GeSiON₂ (Cm, monoclinic)
functional: r²SCAN
compression modulus: 118 GPa

Ga₄Nd₃LaO₁₂ (Pm, monoclinic)
functional: r²SCAN
compression modulus: 184 GPa

ZnCo₂Si (Fm-3m, cubic)
functional: PBEsol
compression modulus: 227 GPa

SmUN2 (P4/mmm)
functional: r²SCAN
compression modulus: 152 GPa

Ni2Pt5Si (Pbam)
functional: r²SCAN
compression modulus: 224 GPa

PdNd₂Sb₄ (P-4m2, tetragonal)
functional: r2SCAN+rVV10
compression modulus: 72 GPa

Ga₂Th (I4₁/amd, tetragonal)
functional: r²SCAN
compression modulus: 102 GPa

SnAu₃P₇ (P2₁/m, monoclinic)
functional: r²SCAN
compression modulus: 94 GPa

Zr₃₁GeN₃₂ (Pm-3m, cubic)
functional: r²SCAN
compression modulus: 255 GPa

CrPd8 (I4/mmm)
functional: r²SCAN
compression modulus: 178 GPa

Tl₇Er (P4/mmm, tetragonal)
functional: r2SCAN+rVV10
compression modulus: 45 GPa

Ru5ZnSn4 (P4/mmm)
functional: r²SCAN
compression modulus: 194 GPa